Relaxed structures from a DFT study of Mo substituting for Ir at the Σ5 (310)[001] symmetric tilt grain boundary in CsCl-type IrAl

They can include metastable forms and reference structures, such as a clean host or a free molecule. Learned potentials proposed many of the starting structures, and made any amorphous part.

A periodic cell (Al78Ir77Mo), relaxed in r2SCAN with the first 24 atoms held:
156
Lattice="8.9808 0 0 0 9.4666 0 0 0 25.6128" pbc="T T T"
Al 1.497 4.186 0
Al 4.49 4.186 0
Al 7.484 4.186 0
Ir 0 9.082 0
Ir 2.994 9.082 0
Ir 5.987 9.082 0
Al 1.497 1.358 1.299
Al 4.49 1.358 1.299
Al 7.484 1.358 1.299
Ir 0 6.044 1.29
Ir 2.994 6.044 1.29
Ir 5.987 6.044 1.29
Al 1.497 7.976 1.957
Al 4.49 7.976 1.957
Al 7.484 7.976 1.957
Al 1.497 7.976 23.656
Al 4.49 7.976 23.656
Al 7.484 7.976 23.656
Al 1.497 1.358 24.313
Al 4.49 1.358 24.313
Al 7.484 1.358 24.313
Ir 0 6.044 24.323
Ir 2.994 6.044 24.323
Ir 5.987 6.044 24.323
Ir 0.002 3.26 2.093
Ir 2.996 3.261 2.091
Ir 5.989 3.26 2.091
Ir 0.001 0.39 3.076
Ir 2.994 0.392 3.08
Ir 5.988 0.392 3.08
Al 1.497 5.176 3.083
Al 4.491 5.176 3.083
Al 7.486 5.176 3.083
Al 1.498 2.358 3.994
Al 4.492 2.357 3.995
Al 7.486 2.358 3.994
Ir 0.001 7.088 4.046
Ir 2.995 7.088 4.046
Ir 5.988 7.089 4.046
Ir 0.001 4.24 4.995
Ir 2.995 4.239 4.989
Ir 5.989 4.239 4.99
Al 1.497 8.953 4.98
Al 4.492 8.955 4.982
Al 7.487 8.953 4.98
Ir 0.002 1.404 5.896
Ir 2.994 1.404 5.899
Ir 5.991 1.404 5.9
Al 1.5 6.156 5.909
Al 4.493 6.156 5.908
Al 7.484 6.156 5.909
Al 1.494 3.296 6.889
Al 4.493 3.299 6.883
Al 7.491 3.296 6.889
Ir 0.002 8.052 6.895
Ir 2.996 8.053 6.898
Ir 5.99 8.053 6.899
Al 1.496 0.502 7.818
Al 4.493 0.503 7.817
Al 7.49 0.503 7.818
Ir 0.002 5.222 7.8
Ir 2.998 5.217 7.8
Ir 5.988 5.218 7.801
Ir 2.999 2.366 8.748
Ir 5.988 2.366 8.749
Ir 0.003 2.364 8.782
Al 1.499 7.098 8.806
Al 4.494 7.101 8.798
Al 7.486 7.098 8.806
Al 1.496 4.295 9.681
Al 4.494 4.275 9.713
Al 7.493 4.292 9.689
Ir 0.002 9.039 9.712
Ir 3 9.063 9.721
Ir 5.987 9.065 9.722
Ir 0.002 6.156 10.705
Ir 3.008 6.199 10.7
Ir 5.979 6.199 10.701
Al 1.504 1.433 10.83
Al 7.489 1.443 10.837
Al 4.493 1.506 10.875
Ir 2.951 3.429 11.477
Ir 6.034 3.428 11.481
Al 1.507 8.076 11.5
Al 4.494 8.104 11.507
Al 7.48 8.077 11.5
Mo 0.019 3.378 11.748
Ir 0.003 0.265 12.782
Ir 2.999 0.376 12.817
Ir 5.987 0.376 12.816
Al 4.492 5.212 12.789
Al 7.439 5.345 12.817
Al 1.548 5.352 12.82
Ir 2.98 3.42 14.097
Ir 6 3.421 14.1
Ir 8.971 3.48 14.118
Al 1.5 8.096 14.112
Al 4.49 8.114 14.108
Al 7.48 8.096 14.111
Al 1.463 1.489 14.733
Al 7.515 1.486 14.736
Al 4.49 1.498 14.753
Ir 2.995 6.213 14.904
Ir 5.982 6.213 14.904
Ir 8.979 6.199 14.947
Al 1.526 4.306 15.931
Al 4.489 4.288 15.888
Al 7.45 4.308 15.937
Ir 0 9.08 15.889
Ir 2.992 9.085 15.889
Ir 5.988 9.084 15.889
Al 1.5 7.117 16.813
Al 4.489 7.12 16.808
Al 7.478 7.118 16.814
Ir 0 2.39 16.874
Ir 2.991 2.38 16.857
Ir 5.987 2.38 16.858
Al 1.491 0.517 17.793
Al 4.49 0.515 17.793
Al 7.489 0.517 17.793
Ir 0 5.231 17.814
Ir 3.001 5.234 17.812
Ir 5.979 5.234 17.813
Al 1.497 3.311 18.731
Al 4.489 3.309 18.725
Al 7.482 3.311 18.731
Ir -0.001 8.064 18.714
Ir 2.993 8.066 18.713
Ir 5.986 8.066 18.713
Ir -0.001 1.41 19.724
Ir 2.993 1.413 19.712
Ir 5.987 1.413 19.712
Al 1.496 6.163 19.702
Al 4.489 6.166 19.707
Al 7.484 6.163 19.702
Ir 2.993 4.247 20.623
Ir 5.985 4.247 20.623
Ir 8.98 4.247 20.622
Al 1.495 8.961 20.632
Al 4.49 8.963 20.631
Al 7.484 8.961 20.632
Al 1.496 2.364 21.62
Al 4.49 2.363 21.617
Al 7.483 2.364 21.62
Ir -0.001 7.093 21.566
Ir 2.993 7.094 21.566
Ir 5.987 7.094 21.566
Ir 0 0.392 22.538
Ir 2.993 0.395 22.532
Ir 5.986 0.395 22.532
Al 1.496 5.179 22.529
Al 4.49 5.18 22.529
Al 7.484 5.179 22.529
Ir 0 3.261 23.523
Ir 2.994 3.261 23.522
Ir 5.986 3.262 23.522

A periodic cell (Al78Ir77Mo), relaxed in r2SCAN with the first 24 atoms held:
156
Lattice="8.9808 0 0 0 9.4666 0 0 0 25.6128" pbc="T T T"
Al 1.497 4.186 0
Al 4.49 4.186 0
Al 7.484 4.186 0
Ir 0 9.082 0
Ir 2.994 9.082 0
Ir 5.987 9.082 0
Al 1.497 1.358 1.299
Al 4.49 1.358 1.299
Al 7.484 1.358 1.299
Ir 0 6.044 1.29
Ir 2.994 6.044 1.29
Ir 5.987 6.044 1.29
Al 1.497 7.976 1.957
Al 4.49 7.976 1.957
Al 7.484 7.976 1.957
Al 1.497 7.976 23.656
Al 4.49 7.976 23.656
Al 7.484 7.976 23.656
Al 1.497 1.358 24.313
Al 4.49 1.358 24.313
Al 7.484 1.358 24.313
Ir 0 6.044 24.323
Ir 2.994 6.044 24.323
Ir 5.987 6.044 24.323
Ir 0 3.268 2.099
Ir 2.992 3.266 2.092
Ir 5.989 3.266 2.092
Ir 0 0.4 3.082
Ir 2.994 0.4 3.084
Ir 5.987 0.4 3.084
Al 1.497 5.188 3.091
Al 4.491 5.187 3.09
Al 7.484 5.188 3.091
Al 1.498 2.371 3.998
Al 4.491 2.37 3.998
Al 7.484 2.371 3.998
Ir 0.001 7.101 4.049
Ir 2.993 7.1 4.052
Ir 5.989 7.101 4.052
Ir 0.001 4.261 5.008
Ir 2.994 4.256 4.994
Ir 5.989 4.256 4.995
Al 1.497 8.968 4.991
Al 4.491 8.966 4.996
Al 7.485 8.968 4.991
Ir 0.001 1.427 5.899
Ir 2.992 1.427 5.901
Ir 5.991 1.427 5.901
Al 1.494 6.176 5.931
Al 4.491 6.175 5.923
Al 7.488 6.176 5.931
Al 1.494 3.333 6.9
Al 4.491 3.328 6.893
Al 7.49 3.333 6.901
Ir 0.001 8.076 6.902
Ir 2.989 8.071 6.912
Ir 5.994 8.07 6.912
Al 1.49 0.53 7.823
Al 4.492 0.535 7.805
Al 7.493 0.53 7.823
Ir 2.995 5.24 7.808
Ir 5.988 5.24 7.808
Ir 0.001 5.258 7.846
Ir 0.001 2.404 8.755
Ir 2.994 2.399 8.754
Ir 5.989 2.399 8.754
Al 4.492 7.112 8.813
Al 1.474 7.117 8.865
Al 7.51 7.118 8.865
Al 4.492 4.31 9.72
Ir 0.001 9.117 9.726
Ir 3.011 9.1 9.704
Ir 5.973 9.1 9.703
Al 1.488 4.315 9.752
Al 7.495 4.315 9.752
Ir 3.028 6.203 10.706
Ir 5.956 6.202 10.706
Al 1.499 1.494 10.838
Al 4.492 1.487 10.841
Al 7.484 1.494 10.838
Mo 0.002 6.21 10.912
Ir 0.001 3.378 11.545
Ir 3.007 3.404 11.515
Ir 5.976 3.404 11.515
Al 4.493 8.117 11.494
Al 1.552 8.165 11.483
Al 7.432 8.166 11.483
Ir 0.002 0.41 12.835
Ir 3 0.4 12.82
Ir 5.985 0.401 12.819
Al 1.591 5.223 12.841
Al 7.393 5.223 12.841
Al 4.493 5.283 12.79
Ir 0.001 3.385 14.095
Ir 3.008 3.388 14.102
Ir 5.975 3.388 14.102
Al 1.509 8.072 14.062
Al 4.492 8.085 14.091
Al 7.474 8.071 14.062
Al 1.498 1.465 14.766
Al 4.492 1.456 14.783
Al 7.486 1.464 14.766
Ir 0.001 6.167 14.84
Ir 3.004 6.179 14.913
Ir 5.978 6.179 14.913
Al 1.503 4.261 15.881
Al 4.492 4.263 15.9
Al 7.48 4.262 15.881
Ir 0.001 9.039 15.86
Ir 2.993 9.045 15.881
Ir 5.991 9.044 15.881
Al 1.492 7.086 16.782
Al 4.491 7.09 16.808
Al 7.491 7.086 16.782
Ir 0.001 2.354 16.858
Ir 2.994 2.352 16.858
Ir 5.989 2.352 16.858
Al 1.493 0.487 17.781
Al 4.492 0.488 17.786
Al 7.49 0.486 17.781
Ir 0.001 5.211 17.772
Ir 2.992 5.205 17.801
Ir 5.991 5.205 17.801
Al 1.498 3.292 18.719
Al 4.491 3.292 18.723
Al 7.484 3.292 18.719
Ir 0.001 8.039 18.697
Ir 2.992 8.042 18.703
Ir 5.99 8.042 18.703
Ir 0.001 1.395 19.707
Ir 2.993 1.395 19.706
Ir 5.989 1.394 19.706
Al 1.497 6.146 19.689
Al 4.491 6.146 19.694
Al 7.486 6.146 19.689
Ir 0 4.236 20.605
Ir 2.993 4.233 20.617
Ir 5.988 4.233 20.617
Al 1.496 8.946 20.623
Al 4.491 8.946 20.623
Al 7.485 8.946 20.623
Al 1.498 2.353 21.613
Al 4.491 2.351 21.613
Al 7.485 2.353 21.613
Ir 0 7.082 21.557
Ir 2.993 7.082 21.559
Ir 5.988 7.082 21.559
Ir 0 0.387 22.529
Ir 2.994 0.387 22.528
Ir 5.987 0.387 22.528
Al 1.497 5.175 22.526
Al 4.491 5.175 22.526
Al 7.485 5.175 22.526
Ir 0.001 3.259 23.515
Ir 2.995 3.259 23.517
Ir 5.989 3.259 23.517

A periodic cell (Al78Ir77Mo), relaxed in r2SCAN with the first 24 atoms held:
156
Lattice="8.9808 0 0 0 9.4666 0 0 0 25.6128" pbc="T T T"
Al 1.497 4.186 0
Al 4.49 4.186 0
Al 7.484 4.186 0
Ir 0 9.082 0
Ir 2.994 9.082 0
Ir 5.987 9.082 0
Al 1.497 1.358 1.299
Al 4.49 1.358 1.299
Al 7.484 1.358 1.299
Ir 0 6.044 1.29
Ir 2.994 6.044 1.29
Ir 5.987 6.044 1.29
Al 1.497 7.976 1.957
Al 4.49 7.976 1.957
Al 7.484 7.976 1.957
Al 1.497 7.976 23.656
Al 4.49 7.976 23.656
Al 7.484 7.976 23.656
Al 1.497 1.358 24.313
Al 4.49 1.358 24.313
Al 7.484 1.358 24.313
Ir 0 6.044 24.323
Ir 2.994 6.044 24.323
Ir 5.987 6.044 24.323
Ir 0 3.266 2.091
Ir 2.995 3.266 2.094
Ir 5.986 3.266 2.094
Ir 0 0.401 3.075
Ir 2.994 0.398 3.081
Ir 5.987 0.398 3.08
Al 1.497 5.185 3.089
Al 4.49 5.184 3.092
Al 7.484 5.185 3.089
Al 1.497 2.367 4
Al 4.491 2.366 4.005
Al 7.484 2.367 3.999
Ir 0 7.098 4.026
Ir 2.996 7.098 4.044
Ir 5.985 7.098 4.044
Ir 0 4.256 4.99
Ir 2.993 4.253 4.998
Ir 5.989 4.253 4.998
Al 1.492 8.961 4.989
Al 4.491 8.965 4.992
Al 7.49 8.961 4.989
Ir 0 1.428 5.887
Ir 2.991 1.417 5.905
Ir 5.991 1.417 5.905
Al 1.492 6.178 5.916
Al 4.491 6.169 5.923
Al 7.49 6.178 5.916
Al 1.491 3.322 6.899
Al 4.491 3.321 6.898
Al 7.491 3.322 6.899
Ir 0.001 8.062 6.863
Ir 3 8.061 6.895
Ir 5.983 8.062 6.895
Al 1.483 0.508 7.835
Al 4.491 0.509 7.83
Al 7.499 0.508 7.835
Ir 2.99 5.241 7.82
Ir 5.993 5.242 7.82
Ir 0.001 5.252 7.803
Ir 0.001 2.425 8.744
Ir 2.998 2.386 8.752
Ir 5.984 2.386 8.752
Al 1.476 7.132 8.832
Al 4.492 7.118 8.821
Al 7.507 7.133 8.832
Al 1.487 4.287 9.724
Al 4.492 4.282 9.72
Al 7.496 4.286 9.724
Mo 0.001 9.094 9.74
Ir 3.022 9.065 9.716
Ir 5.961 9.066 9.717
Ir 3.004 6.182 10.73
Ir 5.981 6.182 10.731
Al 1.507 1.462 10.847
Al 4.491 1.464 10.836
Al 7.476 1.462 10.848
Ir 0.002 6.151 10.758
Ir 0.001 3.388 11.531
Ir 2.994 3.4 11.519
Ir 5.989 3.4 11.519
Al 1.499 8.114 11.495
Al 4.492 8.122 11.5
Al 7.485 8.115 11.495
Al 1.491 5.262 12.798
Al 4.492 5.27 12.799
Al 7.493 5.261 12.798
Ir 0.002 0.393 12.865
Ir 3.005 0.403 12.851
Ir 5.979 0.403 12.852
Ir 0.001 3.406 14.101
Ir 2.996 3.416 14.093
Ir 5.987 3.416 14.093
Al 1.498 8.107 14.099
Al 4.491 8.102 14.104
Al 7.484 8.107 14.099
Al 1.502 1.482 14.775
Al 4.491 1.486 14.777
Al 7.481 1.482 14.775
Ir 0 6.198 14.893
Ir 2.995 6.195 14.9
Ir 5.987 6.195 14.9
Al 1.497 4.284 15.89
Al 4.491 4.282 15.891
Al 7.485 4.284 15.89
Ir 0.001 9.065 15.892
Ir 2.996 9.062 15.895
Ir 5.986 9.062 15.894
Al 1.496 7.099 16.798
Al 4.491 7.097 16.801
Al 7.486 7.099 16.798
Ir 0.001 2.375 16.864
Ir 2.994 2.371 16.86
Ir 5.988 2.371 16.86
Al 1.496 0.504 17.792
Al 4.491 0.504 17.793
Al 7.486 0.504 17.792
Ir 0.001 5.219 17.801
Ir 2.994 5.218 17.803
Ir 5.989 5.218 17.803
Al 1.497 3.305 18.726
Al 4.491 3.305 18.726
Al 7.484 3.305 18.726
Ir 0 8.054 18.706
Ir 2.994 8.053 18.708
Ir 5.987 8.053 18.708
Ir 0 1.406 19.713
Ir 2.994 1.405 19.712
Ir 5.988 1.405 19.712
Al 1.497 6.156 19.695
Al 4.491 6.155 19.696
Al 7.485 6.156 19.695
Ir 0 4.241 20.619
Ir 2.993 4.241 20.621
Ir 5.987 4.24 20.62
Al 1.496 8.954 20.627
Al 4.49 8.954 20.626
Al 7.485 8.954 20.627
Al 1.497 2.359 21.617
Al 4.491 2.359 21.617
Al 7.485 2.359 21.617
Ir 0 7.089 21.56
Ir 2.994 7.088 21.562
Ir 5.987 7.088 21.562
Ir 0 0.392 22.531
Ir 2.994 0.391 22.531
Ir 5.987 0.391 22.531
Al 1.496 5.179 22.527
Al 4.491 5.178 22.527
Al 7.485 5.178 22.527
Ir 0.001 3.261 23.52
Ir 2.994 3.261 23.521
Ir 5.988 3.261 23.521

A periodic cell (Al78Ir77Mo), relaxed in r2SCAN with the first 24 atoms held:
156
Lattice="8.9808 0 0 0 9.4666 0 0 0 25.6128" pbc="T T T"
Al 1.497 4.186 0
Al 4.49 4.186 0
Al 7.484 4.186 0
Ir 0 9.082 0
Ir 2.994 9.082 0
Ir 5.987 9.082 0
Al 1.497 1.358 1.299
Al 4.49 1.358 1.299
Al 7.484 1.358 1.299
Ir 0 6.044 1.29
Ir 2.994 6.044 1.29
Ir 5.987 6.044 1.29
Al 1.497 7.976 1.957
Al 4.49 7.976 1.957
Al 7.484 7.976 1.957
Al 1.497 7.976 23.656
Al 4.49 7.976 23.656
Al 7.484 7.976 23.656
Al 1.497 1.358 24.313
Al 4.49 1.358 24.313
Al 7.484 1.358 24.313
Ir 0 6.044 24.323
Ir 2.994 6.044 24.323
Ir 5.987 6.044 24.323
Ir 0.001 3.263 2.089
Ir 2.994 3.262 2.09
Ir 5.988 3.262 2.09
Ir 0 0.394 3.078
Ir 2.994 0.394 3.08
Ir 5.987 0.394 3.08
Al 1.497 5.181 3.084
Al 4.491 5.181 3.084
Al 7.485 5.181 3.084
Al 1.497 2.361 3.992
Al 4.491 2.361 3.993
Al 7.485 2.361 3.992
Ir 0 7.091 4.048
Ir 2.994 7.091 4.047
Ir 5.987 7.091 4.047
Ir 0.001 4.245 4.989
Ir 2.994 4.245 4.989
Ir 5.988 4.245 4.989
Al 1.497 8.955 4.984
Al 4.491 8.955 4.985
Al 7.485 8.955 4.983
Ir 0.001 1.411 5.891
Ir 2.995 1.41 5.896
Ir 5.987 1.41 5.896
Al 1.497 6.161 5.916
Al 4.491 6.16 5.917
Al 7.485 6.161 5.916
Al 1.5 3.311 6.881
Al 4.491 3.314 6.881
Al 7.483 3.311 6.881
Ir 0.001 8.058 6.9
Ir 2.996 8.054 6.899
Ir 5.987 8.054 6.899
Al 1.496 0.508 7.814
Al 4.491 0.509 7.814
Al 7.487 0.508 7.813
Ir 0.001 5.227 7.808
Ir 2.992 5.222 7.811
Ir 5.991 5.222 7.812
Ir 0.001 2.387 8.725
Ir 2.999 2.38 8.747
Ir 5.984 2.38 8.747
Al 1.492 7.106 8.817
Al 4.491 7.091 8.815
Al 7.492 7.106 8.816
Al 1.488 4.298 9.732
Al 4.492 4.296 9.729
Al 7.497 4.297 9.732
Ir 0.001 9.073 9.714
Ir 3.004 9.057 9.705
Ir 5.979 9.057 9.704
Ir 0.001 6.209 10.734
Ir 2.99 6.209 10.725
Ir 5.993 6.209 10.725
Al 1.548 1.477 10.761
Al 7.437 1.477 10.76
Al 4.492 1.48 10.859
Ir 0.002 3.34 11.487
Ir 2.997 3.422 11.519
Ir 5.987 3.421 11.519
Al 1.481 8.146 11.517
Al 4.492 8.121 11.513
Al 7.503 8.145 11.517
Ir 3.018 0.401 12.806
Ir 5.968 0.402 12.805
Mo 0.001 0.706 12.806
Al 1.44 5.231 12.807
Al 7.545 5.23 12.807
Al 4.493 5.282 12.807
Ir 0.002 3.342 14.126
Ir 2.996 3.426 14.095
Ir 5.987 3.425 14.095
Al 1.479 8.149 14.097
Al 4.491 8.123 14.102
Al 7.502 8.149 14.098
Al 4.492 1.482 14.751
Al 1.547 1.48 14.851
Al 7.436 1.48 14.853
Ir 0 6.213 14.879
Ir 2.989 6.213 14.889
Ir 5.992 6.213 14.889
Al 1.486 4.301 15.882
Al 4.491 4.3 15.885
Al 7.497 4.301 15.881
Ir 0.001 9.076 15.9
Ir 3.003 9.062 15.909
Ir 5.979 9.061 15.91
Al 1.491 7.108 16.797
Al 4.491 7.093 16.799
Al 7.491 7.108 16.797
Ir 0.001 2.39 16.889
Ir 2.999 2.383 16.866
Ir 5.984 2.383 16.866
Al 1.496 0.51 17.8
Al 4.491 0.512 17.799
Al 7.487 0.51 17.8
Ir 0.001 5.229 17.806
Ir 2.992 5.225 17.802
Ir 5.991 5.225 17.802
Al 1.499 3.314 18.732
Al 4.491 3.316 18.732
Al 7.483 3.314 18.732
Ir 0.001 8.06 18.714
Ir 2.995 8.056 18.714
Ir 5.987 8.056 18.715
Ir 0 1.412 19.722
Ir 2.994 1.411 19.716
Ir 5.987 1.411 19.717
Al 1.497 6.162 19.697
Al 4.491 6.16 19.696
Al 7.485 6.162 19.697
Ir 0 4.246 20.623
Ir 2.993 4.246 20.624
Ir 5.987 4.246 20.624
Al 1.496 8.956 20.629
Al 4.491 8.956 20.628
Al 7.485 8.956 20.629
Al 1.496 2.362 21.621
Al 4.491 2.363 21.62
Al 7.485 2.362 21.621
Ir 0 7.092 21.565
Ir 2.994 7.091 21.565
Ir 5.987 7.091 21.566
Ir 0 0.393 22.535
Ir 2.994 0.393 22.532
Ir 5.987 0.393 22.533
Al 1.496 5.181 22.529
Al 4.491 5.18 22.529
Al 7.485 5.181 22.529
Ir 0.001 3.262 23.524
Ir 2.994 3.262 23.523
Ir 5.988 3.262 23.523

A slab (Al78Ir77Mo), relaxed in r2SCAN with the first 24 atoms held:
156
Lattice="8.9808 0 0 0 9.4666 0 0 0 38.58" pbc="T T F"
Al 1.499 7.913 16.852
Al 4.492 7.913 16.852
Al 7.486 7.913 16.852
Al 1.499 1.309 17.515
Al 4.492 1.309 17.515
Al 7.486 1.309 17.515
Ir 0.002 5.98 17.542
Ir 2.995 5.98 17.542
Ir 5.989 5.98 17.542
Al 1.499 4.112 18.808
Al 4.492 4.112 18.808
Al 7.486 4.112 18.808
Ir 0.002 9.014 18.815
Ir 2.995 9.014 18.815
Ir 5.989 9.014 18.815
Al 1.499 1.297 20.113
Al 4.492 1.297 20.113
Al 7.486 1.297 20.113
Ir 0.002 5.979 20.097
Ir 2.995 5.979 20.097
Ir 5.989 5.979 20.097
Al 1.499 7.908 20.777
Al 4.492 7.908 20.777
Al 7.486 7.908 20.777
Al 1.5 5.035 6.442
Al 7.487 5.036 6.443
Al 4.494 5.053 6.505
Ir 2.988 3.236 7.346
Ir 6.001 3.236 7.348
Ir 0.004 3.262 7.349
Al 1.483 1.295 8.044
Al 4.494 1.292 8.027
Al 7.504 1.294 8.043
Mo 0.004 6.565 8.041
Ir 2.949 6.114 8.194
Ir 6.037 6.116 8.193
Al 4.494 4.241 9.106
Al 1.485 4.263 9.101
Al 7.501 4.264 9.101
Ir 0.002 8.909 9.061
Ir 2.993 8.992 9.105
Ir 5.991 8.992 9.106
Al 4.493 7.101 9.939
Ir 0.003 2.328 10.103
Ir 2.995 2.329 10.095
Ir 5.994 2.33 10.096
Al 1.558 7.094 10.061
Al 7.428 7.094 10.06
Al 1.505 0.415 10.926
Al 4.493 0.411 10.925
Al 7.481 0.415 10.927
Ir 0.002 5.205 10.974
Ir 3.011 5.172 11.028
Ir 5.975 5.172 11.029
Al 4.493 3.245 11.935
Al 1.498 3.266 11.925
Al 7.488 3.266 11.926
Ir 0.002 8.014 11.959
Ir 3.007 7.992 11.974
Ir 5.978 7.992 11.974
Ir 2.996 1.346 12.908
Ir 5.99 1.346 12.908
Ir 0.002 1.353 12.904
Al 1.5 6.11 12.899
Al 4.493 6.105 12.91
Al 7.485 6.11 12.899
Ir 0.003 4.202 13.811
Ir 2.995 4.192 13.831
Ir 5.991 4.192 13.831
Al 1.5 8.911 13.834
Al 4.493 8.913 13.845
Al 7.485 8.911 13.834
Al 1.499 2.301 14.797
Al 4.493 2.301 14.802
Al 7.487 2.3 14.797
Ir 0.002 7.039 14.785
Ir 2.995 7.036 14.796
Ir 5.99 7.036 14.796
Ir 0.002 0.34 15.742
Ir 2.994 0.34 15.745
Ir 5.99 0.34 15.746
Al 1.498 5.126 15.732
Al 4.493 5.124 15.735
Al 7.487 5.127 15.732
Ir 0.002 3.211 16.703
Ir 2.994 3.208 16.713
Ir 5.992 3.208 16.713
Ir 0.002 3.203 20.901
Ir 2.996 3.203 20.904
Ir 5.989 3.203 20.903
Ir 0.002 0.331 21.889
Ir 2.996 0.331 21.889
Ir 5.989 0.331 21.889
Al 1.499 5.12 21.895
Al 4.492 5.121 21.896
Al 7.486 5.12 21.895
Al 1.499 2.296 22.81
Al 4.493 2.296 22.81
Al 7.486 2.296 22.81
Ir 0.002 7.029 22.853
Ir 2.996 7.03 22.853
Ir 5.989 7.03 22.853
Ir 0.002 4.183 23.788
Ir 2.996 4.183 23.788
Ir 5.989 4.183 23.788
Al 1.499 8.89 23.807
Al 4.493 8.89 23.807
Al 7.486 8.89 23.807
Ir 0.002 1.346 24.707
Ir 2.996 1.346 24.708
Ir 5.989 1.346 24.707
Al 1.499 6.098 24.734
Al 4.493 6.098 24.734
Al 7.486 6.098 24.734
Al 1.499 3.261 25.682
Al 4.493 3.261 25.682
Al 7.486 3.261 25.682
Ir 0.002 7.982 25.702
Ir 2.996 7.982 25.702
Ir 5.989 7.982 25.702
Al 1.499 0.422 26.65
Al 4.493 0.422 26.65
Al 7.487 0.422 26.65
Ir 0.003 5.151 26.604
Ir 2.996 5.151 26.604
Ir 5.99 5.151 26.604
Ir 0.003 2.34 27.536
Ir 2.997 2.34 27.536
Ir 5.99 2.34 27.536
Al 1.5 7.039 27.66
Al 4.493 7.039 27.66
Al 7.487 7.039 27.66
Ir 0.003 8.966 28.493
Ir 2.997 8.966 28.493
Ir 5.99 8.966 28.493
Al 1.5 4.286 28.591
Al 4.493 4.286 28.591
Al 7.487 4.286 28.591
Al 1.5 1.416 29.469
Al 4.493 1.416 29.469
Al 7.487 1.416 29.469
Ir 0.002 6.163 29.473
Ir 2.995 6.163 29.473
Ir 5.989 6.163 29.473
Ir 0.003 3.305 30.366
Ir 2.997 3.305 30.367
Ir 5.99 3.305 30.367
Al 1.5 7.923 30.558
Al 4.494 7.923 30.558
Al 7.487 7.923 30.558
Ir 0.004 0.408 31.242
Ir 2.998 0.408 31.242
Ir 5.991 0.408 31.242
Al 1.5 2.237 32.082
Al 4.494 2.237 32.082
Al 7.487 2.237 32.082
